Simulation summary

We ran r²SCAN on Sr on Zn's site in wurtzite ZnO in P63mc (neutral) and found that its on-site force constant of Sr (softest direction) is 10.8 eV/Å², its on-site force constant of Sr (intermediate direction) is 12.6 eV/Å² and its on-site force constant of Sr (stiffest direction) is 12.6 eV/Å².